Calculated properties

We ran MACE-MPA-0 (machine-learned potential) on LaGaOSe2 in Pbcm and found that its volume is 20.7 Å³ per atom.